Simulation summary

At the LDA+SOC level, Na₂InAlS₄ (space group I4̄, tetragonal) (using the Na₂InAlSe₄ cell parameters) shows a calculated smallest direct gap of 2.076 eV. At the HSE06 hybrid DFT level, SrCaMg₄Al₄N₈ (space group P1, triclinic) shows a calculated smallest direct gap of 3.626 eV. According to HSE06 hybrid DFT, GaB4As3PSb (space group P1) (-2% biaxial strain in the (100) plane) has a calculated smallest direct gap of 2.083 eV. According to HSE06 hybrid DFT, Ba₂Lu₂S₅ (space group Ima2, orthorhombic) has a calculated smallest direct gap of 3.024 eV.